Computed values

Q: What does HISS give for a •C≡Si3 center with O added close to the SiO₂/4H-SiC{0001} interface (depth 1.0 Å in the 4H-SiC, SiO₂ on C-face (0001̄), interface 2) (remark: one site in one model; shallow levels aren't counted; a lower structure may be missing; the passivant also bonds to other atoms)?
A: The stable charge with the Fermi level at the VBM of 4H-SiC is 1 e and the stable charge with the Fermi level at the CBM of 4H-SiC is -1 e.

Q: What does HSE06 give for Si_C near the 4H-SiC(0001)/Al₂O₃ interface (0.5 Å into 4H-SiC from interface 2, the C face (0001̄) against Al₂O₃, site bonded to 1 O + 3 Si) (remark: one site in one model; shallow levels aren't counted; involves a charge that breaks a bond of the interface's own)?
A: The stable charge with the Fermi level at the VBM of 4H-SiC is 2 e and the stable charge with the Fermi level at the CBM of 4H-SiC is -2 e.